## orthorhombic PbTi₂SnO₆ (No. 38), Snᵢ×, 30-atom supercell, elemental reference states
HSE06 hybrid DFT results
remark: doubtful: it includes the strain energy of another functional's geometry
formation energy: 6.41 eV

## trigonal Ir₂Cu₃Al₃ (No. 156), V_Al× (9-fold site), 32-atom supercell, elemental reference states
vdW-DF2 results
remark: doubtful: it includes the strain energy of another functional's geometry
formation energy: 0.71 eV

## MoPt2Ag (P4/mmm), neutral Ag vacancy, 32-atom cell, from the pure elements
r2SCAN meta-GGA results
formation energy: 1.14 eV

## trigonal WMo₂VTe₈ (No. 156), Vac_Mo× (site 1 of 2), 36-atom supercell, elemental reference states
rVV10 results
formation energy: 3.09 eV

## tetragonal SrGa₂Al₆ (No. 123), Al_Ga×, 36-atom supercell, elemental reference states
DFT (PBEsol) results
formation energy: 0.47 eV

## rhombohedral magnesium orthogermanate (No. 148), V_Mg× (site 1 of 2), 42-atom supercell, elemental reference states
r2SCAN meta-GGA results
formation energy: 10.22 eV

## tetragonal MgZn₇O₈ (No. 121), V_Zn× (site 2 of 3), 32-atom supercell, elemental reference states
HSE06 hybrid DFT results
remark: doubtful: it includes the strain energy of another functional's geometry
formation energy: 6.53 eV

## orthorhombic Ti₃WSi₈ (No. 21), V_Si× (next to 9 Si, 4 Ti and 1 W), 24-atom supercell, elemental reference states
DFT-LDA results
remark: doubtful: it includes the strain energy of another functional's geometry
formation energy: 2.49 eV

## VIr8 (I4/mmm), neutral Ir vacancy (next to 10 Ir and 2 V), 27-atom cell, V-rich
rev-vdW-DF2 results
remark: doubtful: it includes the strain energy of another functional's geometry
formation energy: 2.37 eV

## Cs2K2ZnSb2 (R-3m), neutral Sb vacancy, 28-atom cell, from the pure elements
PET-OMat-S (machine-learned potential) results
formation energy: 1.99 eV

## Ba2Au3Zn4Sn (C222), neutral Sn-on-Au antisite (4-fold site), 30-atom cell, from the pure elements
HSE06 hybrid DFT results
remark: doubtful: it includes the strain energy of another functional's geometry
formation energy: 0.09 eV

## Fr2HCl (R-3m), neutral Cl vacancy, 28-atom cell, from the pure elements
SOGGA results
remark: doubtful: it includes the strain energy of another functional's geometry
formation energy: 4.10 eV